Task: estimate the HSE06-D3(BJ)//r2SCAN+rVV10 with a ωB97M-V cluster correction result for the etch step (*O)3SiH + HF(g) + HF(g) → (*O)2SiHF + *OH + HF(g) (HF breaking the Si-O back bond, with a second HF as the proton's relay) on α-cristobalite SiO2(101) with 4.9 Si-H per nm² (1.63 nm² supercell) (remark: r2SCAN+rVV10 missed its lab check on barriers).
Answer: activation energy from the adsorbed state 0.95 eV, E_TS (relative to separated reactants) 0.32 eV, backward barrier from the surface-bound products 0.56 eV and overall E_a (max. rise from any state to a later one, incl. desorption) 0.95 eV

Task: estimate the B3LYP-D4/C-PCM result for the first intermediate in the aqueous cleavage of the Al-N bond of Al(OH)2(H2O)-NHAl(OH)2(H2O) (a cluster model of AlN) by H2O2 (keeping its O-O bond) (3 further explicit waters, etchant at 1 mol/L, a path on which the metal first binds the new group; at this point: with the bond whole and a new group other than water on the metal).
Answer: d(Al–N) for the bond to the leaving group 1.921 Å

Q: What does binary-encounter-Bethe (BEB) theory on Hartree-Fock orbitals with an ωB97M-V threshold give for gaseous GaMe(NHMe) (name: methyl(methylamido)gallium) (remark: not checked against measurements)?
A: The maximum of the total ionization cross section σ_ion(E) for electron collisions is 11.4 Å² and the incident electron energy at maximum ionization cross section is 74 eV.

Task: estimate the HSE06 result for La on Zr's site in monoclinic ZrO2 (P21/c) (charge +2, spin 3/2, about C1 symmetry, nucleus: Zr with 7 O at 2.03 to 2.33 Å, 5.72 Å from the atom with the most spin) (remark: a lower, rearranged state exists; the isotropic part is numerically unsure by about 3 MHz; the isotropic part lacks core polarization).
Answer: smallest-magnitude principal value of the ⁹¹Zr hyperfine tensor -1.36 MHz, ⁹¹Zr principal hyperfine coupling constant of intermediate magnitude -1.44 MHz and A(⁹¹Zr) principal value (largest in magnitude) -5.64 MHz

Q: What does RPBE give for V_N-mediated O_N diffusion in theta-TaN (path: the lowest for long-range travel within one plane) (remark: a rival form or path lies close; not checked against measurements)?
A: The minimum eigenvalue of ΔP_ij = P_ij(saddle) − ⟨P_ij(ground state)⟩, averaged over orientations, P being the elastic dipole tensor (positive for expansion) is 0.2 eV, the intermediate principal value of the saddle-point elastic dipole tensor relative to the orientation-averaged ground state (positive = expansive) is 5.2 eV and the largest principal value of the saddle-point elastic dipole tensor relative to the orientationally averaged ground-state dipole tensor (positive for lattice expansion) is 11.1 eV.

Q: What does r2SCAN+rVV10 give for the etch step (*Si)3SiH + Br2(g) → (*Si)2SiHBr + *SiBr (Br2 breaking the Si-Si back bond) on mono-H-terminated Si(111), one H per top-layer Si (surface unit cell of 1.15 nm²) (remark: this method missed its lab check on barriers; a ligand bridges two atoms, which the equation doesn't show; a lower path may exist; other bonds change too)?
A: The E_a,rev is 0.39 eV.

Task: estimate the rev-vdW-DF2//r2SCAN+rVV10 result for AlMe3 adsorbed on bare zinc-blende ZnS(110) (molecular adsorbate, areal density 0.82 nm⁻²) (remark: the same calculation in r2SCAN+rVV10 missed its lab check; counts from the monomer, though the vapour can be largely dimers).
Answer: E_ad (negative values indicate attraction to the surface) -0.91 eV

Q: What does ωB97M-V/SMD//B3LYP-D4 give for the first transition state in the aqueous cleavage of the Si-N bond of SiCl(OH)2-NHSiH3 (a cluster model of nitride with leftover Cl) by HF (3 further explicit waters, etchant at 1 mol/L, associative path; at this point: Si-F forms and 2 H transfers)?
A: The Si-N WBO (bond to leaving group) is 0.79, the partial charge on the central Si from IAO population analysis is 1.73 e, the q_IAO(leaving N) is -1.20 e and the Wiberg index of the developing Si···F bond is 0.17.

Task: estimate the HSE06 on r2SCAN geometries result for the (111) intrinsic stacking fault in BN (F4̄3m, No. 216) (with a periodicity of 48 Å) (remark: a shift away from the gap comes only from the repetition).
Answer: theoretical band-gap shrinkage 0.000 eV, valence-band offset relative to the perfect crystal (positive when the edge is higher) 0.037 eV and ΔE_c relative to the perfect crystal (positive = higher in energy) 0.037 eV

Q: What does HSE06 give for carbon substituting for aluminum in w-AlN (charge 0, spin 1/2, about Cs symmetry, nucleus: Al with 4 N at 1.87 to 1.94 Å, 2.76 Å from the atom with the most spin, mean of 2 alike) (remark: the isotropic part lacks core polarization)?
A: The isotropic hyperfine parameter a for ²⁷Al is 16.4 MHz and the ²⁷Al anisotropic hyperfine constant b (A∥ = a + 2b) is 1.56 MHz.

Task: estimate the r2SCAN result for a Zn atom (neighbours O at 1.93, 1.96, 1.99 and 2.02 Å; nearest metal Zn at 2.76 Å) in amorphous oxide with a metal composition of In:Ga:Zn = 5:1:6 (pristine, quenched model 3) (remark: not checked against measurements; a learned potential made the glass).
Answer: initial-state Zn 1s binding energy relative to the average for zinc in the defect-free film -0.08 eV

Task: estimate the CCSD(T)//ωB97X-D3(BJ) result for the gas-phase dissociation PHCl2 → PCl2 + H (remark: not checked against measurements).
Answer: 0 K bond dissociation energy 3.06 eV

Q: What does r2SCAN ΔSCF on r2SCAN+rVV10 geometries give for a surface Ru atom (bonded to 9 Ru, and to C of the adsorbate; 0.1 Å above the adsorbate-free surface's top heavy atom) beside reacted EtI (split into C2H5 (on Ru) and I (on Ru)) on bare Ru(0001) (coverage 0.99 per nm²) (remark: its lab check passed, but had no case like this; other products may be lower)?
A: The Ru 3d5/2 core-level binding energy relative to E_F (calibrated against one experimental peak) is 279.67 eV, the Ru 3d5/2 chemical shift referenced to the substrate's own Ru 3d5/2 line is -0.32 eV, the initial-state term of ΔE_B(Ru 3d5/2) relative to the substrate line is -0.27 eV and the final-state contribution to the Ru 3d5/2 core-level shift relative to the substrate peak is -0.05 eV.

Q: What does B3LYP-D4/C-PCM give for the third transition state in the aqueous cleavage of the Si-O bond of Si(CH2Cl)(OH)2-OSiH3 (a cluster model of a low-k film or a silane's monolayer) by water (3 further explicit waters, in pure water, associative path; at this point: Si-O breaks)?
A: The d(Si–O) for the bond to the leaving group is 2.267 Å and the imaginary frequency (absolute value) is 131 1/cm.

Task: estimate the r2SCAN+rVV10 result for Mg/O co-substituted wurtzite GaN (2.08% of cation sites Mg, 2.08% of anion sites O) (fully relaxed Ga₄₇MgN₄₇O supercell, one special quasi-random structure).
Answer: mass per unit volume 6.069 g/cm3, effective polar phonon frequency perpendicular to c 554 1/cm and effective polar phonon frequency (∥ c) 528 1/cm

Task: estimate the r2SCAN result for the intrinsic stacking fault on (111) in a random zinc-blende Cd0.75Zn0.25Te alloy (without segregation) (remark: this method missed its lab check).
Answer: fault energy γ 11.5 mJ/m²

Task: estimate the r2SCAN+rVV10 result for a surface Rh atom (bonded to 9 Rh, and to Mo of the adsorbate; 0.1 Å above the adsorbate-free surface's top heavy atom) beside the adsorbed product of the step MoO2Cl2 → MoO2Cl* + Cl* on clean Rh(111) surface (surface concentration Γ = 1.01 nm⁻²) (remark: the product may have lower forms).
Answer: min. Rh-Rh bond distance 2.62 Å, longest Rh–Rh bond length 2.79 Å and rhodium–molybdenum bond distance to the adsorbate 2.43 Å

Q: What does r2SCAN ΔSCF on r2SCAN+rVV10 geometries give for a Cl atom (bonded to Zr, and to Al of the surface; one of 4 alike) of intact adsorbed ZrCl4 on clean NiAl(110) (surface concentration Γ = 1.08 nm⁻²) (remark: not checked against measurements)?
A: The Cl 2p3/2 BE shift (after adding the work function of the surface without adsorbates, reference: Cl attached to Zr in ZrCl₄ vapor) is -2.43 eV, the Cl 2p3/2 binding-energy shift excluding final-state relaxation, relative to Cl bound to Zr in gaseous ZrCl₄ and aligned to the vacuum level by adding the adsorbate-free work function is -0.08 eV and the screening term in ΔE_B(Cl 2p3/2) relative to Zr-bound Cl in ZrCl₄(g), with the adsorbate-free work function φ added to the Fermi-referenced E_B is -2.35 eV.

Q: What does PBE0-D3(BJ)/SMD//B3LYP-D4 give for the aqueous cleavage of the Si-N bond of Si(OH)2-NH in the ring Si(OH)2NH(SiH2NH) (a cluster model of silicon nitride) by HF with H3O⁺ (explicit solvation by 3 extra waters, 1 molar etchant in preassociated form, associative channel) (remark: this method missed its lab check; in ωB97M-V/SMD it lies below a neighboring minimum, so is no barrier from that side)?
A: The ΔG‡(TS1) relative to separated reactants (Si–F formation + 2 H transfers, 25 °C) is -4.5 kJ/mol.

Q: What does ωB97M-V//ωB97X-D3(BJ) give for the unimolecular decomposition of CdBr⁻ to Cd and Br⁻ in vacuum (remark: not checked against measurements)?
A: The dissociation energy (T = 0 K) is 0.61 eV.

Task: estimate the optB88-vdW//PBE0-D3(BJ) result for the gas-phase reaction AlH(N(CH3)2)2 → Al(N(CH3)2)2 + H (remark: not checked against measurements).
Answer: heat of reaction, ΔH, at 298 K 354.9 kJ/mol

Q: What does LDA give for AlN (wurtzite), Zn content 8.33% and Hf content 8.33% of cation sites ((0001) thin film under -2% biaxial strain, one quasirandom Al₄₀Zn₄Hf₄N₄₈ supercell) (remark: the same calculation in HSE06 missed its lab check)?
A: The theoretical E_g (counting any defect levels) is 2.51 eV.

Q: What does scalar-relativistic LDA give for the selenium–tantalum neutral-atom pair in isolation (lowest state found, E(AB) − E(A) − E(B)) (remark: not checked against measurements)?
A: The two-body interaction energy at 0.35 Å separation is 8504.2 eV, the two-body interaction energy at 0.4 Å separation is 5776.9 eV, the two-body interaction energy at 0.45 Å separation is 4062.1 eV, the two-body interaction energy at 0.5 Å separation is 2919.6 eV, the two-body interaction energy at 0.6 Å separation is 1531.1 eV and the two-body interaction energy at 0.7 Å separation is 843.0 eV.

Task: estimate the scalar-relativistic CCSD(T) result for the lanthanum–tungsten neutral-atom pair in isolation (head-on impact, CM-frame energies, lowest electronic state obtained) (remark: not checked against measurements).
Answer: apsis of the collision at 1000 eV 0.759 Å